{"formula": "a-SiO₂ terminated by OH at an areal density of 4.1 nm⁻²", "case": "band of the bend of OH bonded to Si (mixed with the Si-O stretch of OH bonded to Si; motion of the slab's own bonds; the 3rd highest in wavenumber of 3 such; one mode per cell) at the reacting site before the step (O)2Hf(NEtMe)2* + H2O → (O)2Hf(NEtMe)(OH)* + HNEtMe (earlier: Hf(NEtMe)4 binds at O-H and loses NEtMe as HNEtMe, then the grafted group loses NEtMe as HNEtMe to another O-H), supercell cross-section 1.5 nm²", "xc": "rev-vdW-DF2", "remark": "not checked against measurements; one small patch, and a learned potential made the glass; less sure, as it couples to atoms that were held", "integrated IR absorption intensity per cell, polarised along the surface normal [km/mol]": 5.4}